Q: What does r²SCAN+rVV10 give for Bi5La (No. 65)?
A: The volume per atom is 31.2 Å3/atom.

Q: What does DFT-r2SCAN give for MnAg6GeS8 (No. 216)?
A: The volume per atom is 22.0 Å3/atom.

Task: estimate the DFT-r2SCAN result for Pd2CaAs2 (No. 129).
Answer: imaginary dielectric function ε2 (interband only) at 3 eV 6.3 and imaginary dielectric function ε2 (interband only) at 5 eV 6.4

Q: What does r²SCAN+U give for MoCeBa2O6 (No. 87)?
A: The molybdenum 4d occupation number per atom is 3.7, the VBM-referenced center of mass of the occupied Mo 4d partial DOS is -3.62 eV, the oxygen 2p occupation number per atom is 4.9 and the VBM-referenced center of mass of the occupied O 2p partial DOS is -3.13 eV.

Task: estimate the DFT-r2SCAN result for RhNiSrGe2 (No. 129).
Answer: principal component of the electric field gradient at the strontium site -0.84 ×10²¹ V/m², asymmetry parameter of the electric field gradient at Sr 0.00, absolute value of eQV_zz/h at the strontium nucleus 6.19 MHz, highest ν_NQR(Sr) 1.03 MHz, principal component of the electric field gradient at the rhodium site 2.96 ×10²¹ V/m² and asymmetry parameter of the electric field gradient at Rh 0.00

Q: What does r²SCAN+U give for Fe3Cr2SbP6O24 (No. 1)?
A: The dE_g/dP is -43.1 meV/GPa, the computed band gap volume deformation potential is 5.70 eV, the computed direct-gap volume deformation potential aV is 5.82 eV, the logarithmic volume derivative of the magnetic moment is 0.17 and the bulk modulus is 132 GPa.

Q: What does r²SCAN+U give for FrMnVF6 (Imma)?
A: The separation of the two highest valence bands in the VBM spin channel is 0.10 eV.

Task: estimate the r²SCAN shifted to the HSE06 gap result for Th(HSO4)2(SO4) (P-1).
Answer: static refractive index n(0) 1.62, electronic contribution to the dielectric constant 2.62, 589 nm refractive index 1.63, long-wavelength birefringence 0.033, birefringence at 589 nm 0.035 and Abbe number Vd 71

Q: What does r²SCAN shifted to the HSE06 gap give for ErCu3O8Se2Cl (No. 59)?
A: The refractive index along the a axis at 589 nm is 2.02, the index of refraction for b-polarized light (589 nm) is 2.01 and the refractive index along the c axis at 589 nm is 1.95.

Task: estimate the r²SCAN+rVV10 result for C12H11NO3 (No. 7).
Answer: volume per atom 9.3 Å3/atom

Q: What does r²SCAN+rVV10 give for PbBa5S6 (No. 12)?
A: The barium 5p occupation number per atom is 6.0, the VBM-referenced center of mass of the occupied Ba 5p partial DOS is -11.63 eV, the lead 6s occupation number per atom is 2.0, the VBM-referenced center of mass of the occupied Pb 6s partial DOS is -6.41 eV, the lead 6p occupation number per atom is 1.6 and the sulfur 3p occupation number per atom is 5.3.

Q: What does DFT-r2SCAN give for Zn2Cu2Ni3 (No. 12)?
A: The Ni 3d partial density of states at the Fermi level per eV per Ni atom is 0.95, the Cu 3d partial density of states at the Fermi level per eV per Cu atom is 0.10 and the Zn 3d partial density of states at the Fermi level per eV per Zn atom is 0.012.